- Si₅Ge₃ in P4̄3m, under uniaxial strain of -1.5% in the [110] direction: Tersoff (force field) energy relative to the unstrained cell 2.120 meV/atom, uniaxial stress, positive in tension -2.156 GPa
- zirconium hafnium titanium sulfide (ZrHf₂TiS₈) in C222, under uniaxial strain of +3% in the [001] direction: DFT (PBE) energy relative to the unstrained cell 5.192 meV/atom, uniaxial stress, positive in tension 2.437 GPa
- gallium aluminum arsenide (Ga₃AlAs₄) in P3m1, under uniaxial strain of -0.75% in the [0001] direction: MACE-MPA-0+D3(BJ) (machine-learned potential) energy relative to the unstrained cell 0.578 meV/atom, uniaxial stress, positive in tension -1.078 GPa
- hafnium zirconium oxide (HfZrO₄) in P4̄m2, (001) in-plane biaxial strain of -3%, no out-of-plane cell relaxation: DFT (PBE) energy relative to the unstrained cell 38.70 meV/atom, mean in-plane stress, positive in tension -19.32 GPa
- titanium zirconium germanide (TiZrGe) in Cmcm, -1.2% (001) biaxial strain: r2SCAN+SOC (remark: doubtful: it includes the strain energy of another functional's geometry) energy relative to the unstrained cell 10.93 meV/atom
- lanthanum scandium aluminum oxide (LaScAl₂O₆) in Imm2, (010) in-plane biaxial strain of +4.5%, no out-of-plane cell relaxation: DFT (PBEsol) energy relative to the unstrained cell 54.14 meV/atom, mean in-plane stress, positive in tension 17.21 GPa
- gallium aluminum arsenide (Ga₄AlAs₅) in I4̄, -0.8% (001) biaxial strain: GFN1-xTB (tight binding) energy relative to the unstrained cell 0.764 meV/atom, mean in-plane stress, positive in tension -0.678 GPa
- BaSrZr2O6 in Fm-3m, -1.6% biaxial strain in the (001) plane: PET-OMAD-S+D3(BJ) (machine-learned potential) energy relative to the unstrained cell 8.977 meV/atom, mean in-plane stress, positive in tension -6.594 GPa